First-principles data

| compound | symmetry | expt. | functional | remark | result |
|---|---|---|---|---|---|
| Mn4AsTe3 | P-6m2, #187 | - | r²SCAN | - | maximum local magnetic moment 4.30 Bohr magnetons; μ_0M_s 0.00 T; magnitude of the spin polarization at the Fermi level 0.0 %; energy by which FM order is favored over the best competing order -87 meV per magnetic atom |
| huntite-type LaFe3(BO3)4 | - | - | r²SCAN | - | maximum local magnetic moment 3.94 Bohr magnetons; μ_0M_s 0.00 T; energy by which FM order is favored over the best competing order -29 meV per magnetic atom |
| Mg3Fe9Ti4O24 | P1, #1 | - | r2SCAN+U | - | maximum local magnetic moment 3.97 Bohr magnetons; μ_0M_s 0.00 T; energy by which FM order is favored over the best competing order -29 meV per magnetic atom |
| RbNiO2 | Cmcm, #63 | - | r²SCAN | the magnetic order is undecided | maximum local magnetic moment 0.64 Bohr magnetons; μ_0M_s 0.00 T; magnitude of the spin polarization at the Fermi level 0.0 %; energy by which FM order is favored over the best competing order -0.4 meV per magnetic atom |
| Mn2Hf3Ta2O13 | P1, #1 | - | PBE | - | maximum local magnetic moment 4.14 Bohr magnetons; μ_0M_s 0.00 T; energy by which FM order is favored over the best competing order -15 meV per magnetic atom |
| LaZnNTe | P4/nmm, #129 | - | r²SCAN | the magnetic order is undecided | maximum local magnetic moment 0.18 Bohr magnetons; μ_0M_s 0.02 T; magnitude of the spin polarization at the Fermi level 48 %; energy by which FM order is favored over the best competing order 0.0 meV per magnetic atom |
| NaLa3Fe2O9 | P3c1, #158 | - | r2SCAN+U | the magnetic order is undecided | maximum local magnetic moment 3.60 Bohr magnetons; μ_0M_s 0.00 T; energy by which FM order is favored over the best competing order -1 meV per magnetic atom |
| CoCl | F-43m, #216 | - | r2SCAN+rVV10 | - | maximum local magnetic moment 1.86 Bohr magnetons |
| Cu2CoO3 | Pmmn | - | r2SCAN+U+rVV10 | - | maximum local magnetic moment 2.55 Bohr magnetons; μ_0M_s 0.00 T; energy by which FM order is favored over the best competing order -93 meV per magnetic atom |
| orthorhombic perovskite FeTiO3 | - | FeTiO3 (ilmenite, R-3): ordered moment 4 μB (for Fe) | r2SCAN+U | - | maximum local magnetic moment 3.42 Bohr magnetons; energy by which FM order is favored over the best competing order -18 meV per magnetic atom |
| TaMnGe | Pnma | - | r²SCAN | - | maximum local magnetic moment 2.50 Bohr magnetons; μ_0M_s 0.57 T; magnitude of the spin polarization at the Fermi level 16 %; energy by which FM order is favored over the best competing order 25 meV per magnetic atom |
| Cs2CoVF6 | Pmma, #51 | - | r2SCAN+U | - | maximum local magnetic moment 2.63 Bohr magnetons; μ_0M_s 0.00 T; energy by which FM order is favored over the best competing order -76 meV per magnetic atom |